DFT results

| Crystal | Symmetry | Case | Functional | Remark | Result |
|---|---|---|---|---|---|
| wurtzite GaN | - | Fe–Ge defect pair (Fe_{Ga}–Ge_{Ga}), charge 0, spin 2, about C1 symmetry, nucleus: N with 1 Ge at 1.83 Å, 2 Ga at 1.95 Å and 1 Fe at 2.10 Å, 2.1 Å from the atom with the most spin | HSE06 | - | ¹⁴N Fermi contact hyperfine constant 2.90 MHz; ¹⁴N anisotropic hyperfine constant b (A∥ = a + 2b) 0.57 MHz; CQ(¹⁴N) -1.79 MHz; quadrupole asymmetry parameter 0.86; spin density integrated over the atom's Voronoi cell 0.048 electrons; s-projected spin magnetization within the atom's PAW sphere 0.004 electrons |
| BN | F-43m | O on N's site next to Si on B's site, charge +1, spin 1/2, about Cs symmetry, nucleus: N with 4 B at 1.51 to 1.57 Å, 1.51 Å from the atom with the most spin, mean of 2 alike | DD-PBE0 on HSE06 geometries | this charge is never the stable one | ¹⁴N Fermi contact hyperfine constant 5.75 MHz; ¹⁴N anisotropic hyperfine constant b (A∥ = a + 2b) 1.75 MHz; CQ(¹⁴N) 0.29 MHz; spin density integrated over the atom's Voronoi cell 0.034 electrons |